Interstitial H (charge +1; 1.4 Å into the amorphous SiO2 from the interface; nearest its centre are H at 0.0 Å, O at 1.0 Å and O at 1.8 Å) in a stack of (111)Si/SiO2 structure was studied in PBEsol on HSE06 geometries (remark: atoms' shifts narrowly missed their lab check; one small model of the interface), where its initial-state O 1s binding energy shift due to the defect, for a single atom 2.9 Å from the defect centre equals 0.58 eV, its initial-state Si 2p binding energy shift due to the defect, for a single atom 3.0 Å from the defect centre equals 0.73 eV, its initial-state O 1s binding energy shift due to the defect, for a single atom 3.2 Å from the defect centre equals 1.00 eV, its initial-state O 1s binding energy shift due to the defect, for a single atom 3.4 Å from the defect centre equals 0.89 eV, its initial-state Si 2p binding energy shift due to the defect, for a single atom 3.5 Å from the defect centre equals 0.52 eV and its initial-state Si 2p binding energy shift due to the defect, for a single atom 3.6 Å from the defect centre equals 0.43 eV.